Compound; Space group; Case; Theory; Result
Ti4Cu3Hg; I4/mmm; -; DFT (PBEsol); "density of states within about 0.4 eV of the Fermi level 1.124 states/eV per atom; shear modulus (Hill average) 29.37 GPa; Young's modulus (Hill average) 82.18 GPa; highest zone-centre vibration of the computed cell 306.0 cm⁻¹; energy of mixing from TiHg and TiCu in the P4/mmm structure 39.89 meV/atom; Poisson's ratio (Hill average) 0.399"
ordered CaBr3.5Cl0.5; No. 1; -; DFT (PBEsol); volume 30 Å³/atom
LiMgLaPd2; I-4m2; +1.6% uniaxial strain along [100]; vdW-DF-cx; "density of states within about 0.2 eV of the Fermi level 0.483 states/eV per atom; energy relative to the unstrained cell 0.930 meV/atom; uniaxial stress, positive in tension 0.972 GPa"
gold gallium selenide AuGaSe2; No. 84; -; HSE06 hybrid DFT; formation energy -0.5 eV/atom